[DFT (r2SCAN)] LaThAl2 intermetallic (I-4m2, tetragonal): density = 6.26 g/cm³, cohesive energy = 4.64 eV/atom, states at Fermi level = 0.703 per eV per atom
[DFT (r2SCAN)] NiAs-type MnSb (P63/mmc): largest atomic moment = 3.88 μB, magnetisation = 1.00 T, size of the spin polarisation at Fermi level = 4 %, lead of parallel spins over the best other order = 80 meV per magnetic atom; vs expt.: ordered moment = 3.3 μB (NiAs type, powder, for Mn, 293 K, magnetic form factor extrapolated to zero scattering vector, neutron diffraction), saturation magnetisation = 0.892 T (hexagonal)
[DFT-PBEsol] Ti2Al (P63/mmc): density = 4.22 g/cm³, states at Fermi level = 1.09 per eV per atom
[DFT (r2SCAN)] Mn2Fe2Cu intermetallic (P4/nmm, tetragonal): density = 7.45 g/cm³, cohesive energy = 3.90 eV/atom, states at Fermi level = 0.58 per eV per atom
[HSE06+D3] ZnBrCl (Cmc2_1, orthorhombic): energy of formation = -1.17 eV/atom
[DFT-PBE] FeOCl·H2O (P2_1, monoclinic): volume = 16.4 Å³/atom
[DFT (r2SCAN)] ReOF2 (Cc, monoclinic): energy of formation = -1.94 eV/atom
[DFT (r2SCAN)] CdCu2GeS4 (Cmc2_1, orthorhombic): energy of formation = -0.50 eV/atom
[DFT (r2SCAN)] ordered Sr0.5Ca0.5Ru2As2 (Cmmm, orthorhombic): bulk modulus = 80 GPa
[r²SCAN+rVV10] thoreaulite (Ta2SnO6): density = 8.31 g/cm³, energy above competing phases = -31 meV/atom, cohesive energy = 6.93 eV/atom
[r²SCAN+U] barium cobalt oxide (BaCo2O4) (I-4, tetragonal): volume = 15.8 Å³/atom
[DFT-PBE] Sc2TaReC4 (Immm): shear modulus = 142.2 GPa, Young's modulus = 352 GPa